First-principles data

r2SCAN run on stannite-type copper magnesium tin sulfide finished: polaron-renormalised hole mass = 0.98 m0
r²SCAN+rVV10 and r²SCAN run on SiSeS in Ima2 finished: polaron-renormalised hole mass = 2.2 m0
r²SCAN+rVV10 and r²SCAN run on CuGaTeSe in Cc finished: polaron-renormalised hole mass = 0.35 m0
r2SCAN run on SnTa2O6 in C2/c finished: polaron-renormalised hole mass = 2.9 m0
r2SCAN run on CdZnS2 in Pmc21 finished: polaron-renormalised hole mass = 1.1 m0
r2SCAN run on RhBa4SbO8 in Cmmm, #65 finished: polaron-renormalised hole mass = 8.0 m0
r2SCAN run on KBiP2S6 in P21 finished: polaron-renormalised hole mass = 4.6 m0
r2SCAN run on Tm2OS2 in P21/c, #14 finished: polaron-renormalised hole mass = 1.6 m0
r2SCAN run on Mg2Si2As3P in C2, #5 finished: polaron-renormalised hole mass = 0.41 m0
r2SCAN run on SnScO2F in P4mm, #99 finished: polaron-renormalised hole mass = 4.9 m0
r2SCAN run on ScInO3 in R-3 finished: polaron-renormalised hole mass = 6.8 m0
r2SCAN run on lanthanum fluorosulfide in P4/nmm, #129 finished: polaron-renormalised hole mass = 3.4 m0
r2SCAN run on stannite copper cadmium germanium sulfide finished: polaron-renormalised hole mass = 1.0 m0
r²SCAN+rVV10 and r²SCAN run on Cd2Ge2As3P in C2 finished: polaron-renormalised hole mass = 0.14 m0
r²SCAN+rVV10 and r²SCAN run on Ga2ZnTe3Se in P1, #1 finished: polaron-renormalised hole mass = 0.41 m0
r2SCAN run on K3O3N in I4cm, #108 finished: polaron-renormalised hole mass = 5.2 m0
r2SCAN run on In3BiSr2O8 in R3m, #160 finished: polaron-renormalised hole mass = 3.6 m0
r²SCAN+rVV10 and r²SCAN run on monoclinic silicon arsenide finished: polaron-renormalised hole mass = 0.69 m0
r2SCAN run on Co2Si-type distrontium germanide finished: polaron-renormalised hole mass = 0.52 m0
r2SCAN run on TiTl2O3 in Pnma, #62 finished: polaron-renormalised hole mass = 11 m0
r2SCAN run on Dy3SbO3 in C2/m, #12 finished: polaron-renormalised hole mass = 0.50 m0
r2SCAN run on fergusonite dysprosium niobate finished: polaron-renormalised hole mass = 6.5 m0
r2SCAN run on wurtzite-stannite copper zinc germanium sulfide in Pmn21, #31 finished: polaron-renormalised hole mass = 0.86 m0
r²SCAN+rVV10 and r²SCAN run on Ga2Ag2TeSe3 in C2, #5 finished: polaron-renormalised hole mass = 0.34 m0
r²SCAN+rVV10 and r²SCAN run on Zn3MgTe4 in I-42m, #121 finished: polaron-renormalised hole mass = 0.65 m0
r2SCAN run on magnesium heptaboride in Imma, #74 finished: polaron-renormalised hole mass = 1.7 m0
r2SCAN run on Ga2Ca3P4 in Pnnm, #58 finished: polaron-renormalised hole mass = 0.52 m0
r²SCAN+rVV10 and r²SCAN run on GaInMgSe4 in I-4, #82 finished: polaron-renormalised hole mass = 1.1 m0
r2SCAN run on cristobalite-type germania in P41212, #92 finished: polaron-renormalised hole mass = 11 m0
r2SCAN run on InScZnS4 in Imma, #74 finished: polaron-renormalised hole mass = 0.98 m0
r2SCAN run on InScLa2O6 in P21/c, #14 finished: polaron-renormalised hole mass = 2.7 m0
r²SCAN+rVV10 and r²SCAN run on Sn2Cd2AsP3 in C2, #5 finished: polaron-renormalised hole mass = 0.28 m0